Calculated properties

a mean-field microkinetic model on optB88-vdW//rev-vdW-DF2 (worse than guessing on published processes) run on thermal ALD of NiAl on Al-terminated NiAl(100) from Ni(CO)4, then AlCl3, then H2, doses: 10 Pa for 2 s then 100 Pa for 10 s then 100 Pa for 10 s, with 5 s purges (remark: this model missed its lab check; growth from the precursor alone may be false; the model has no sink for the precursor's carbon, so any that stays limits growth; saturation is unsure, as dense layers rebuild the surface; no growth of NiAl, with solid C favoured; that may be false, as this functional puts deposition too far uphill; the precursor alone deposits more if its residues can form a compound) finished: net Al loading per cycle at T = 100 °C = 0.00 atoms/nm², net Ni loading per cycle at T = 100 °C = 0.00 atoms/nm²
a mean-field microkinetic model on optB88-vdW//rev-vdW-DF2 (worse than guessing on published processes) run on thermal ALD of CuAl on Al/Cu-terminated η2-CuAl(001) (axes b < c < a) from Cu(P(CH3)3)(acac), then AlCl3, then H2, doses: 10 Pa for 2 s then 100 Pa for 10 s then 100 Pa for 10 s, with 5 s purges, acac: acetylacetonate (remark: this model missed its lab check; growth from the precursor alone may be false; the model has no sink for the precursor's carbon, so any that stays limits growth; saturation is unsure, as dense layers rebuild the surface; no growth of CuAl, with solid Al2O3 favoured; that may be false, as this functional puts deposition too far uphill) finished: net Al loading per cycle at T = 100 °C = 0.00 atoms/nm², net Cu loading per cycle at T = 100 °C = 0.00 atoms/nm², net Al loading per cycle at T = 200 °C = 0.00 atoms/nm², net Cu loading per cycle at T = 200 °C = 0.00 atoms/nm²